Calculated properties

## tetragonal CoAgCu$_{2}$ (space group P4/mmm, tetragonal), P = 7.5 GPa
PET-OMat-S (machine-learned potential) results
cell volume per atom: 12.5 Å³/atom

## tetragonal stannic sulfide (SnS$_{2}$) (space group I4/m, tetragonal), -1.5% axial strain in the [001] direction
LDA results
cell volume per atom: 26.4 Å³/atom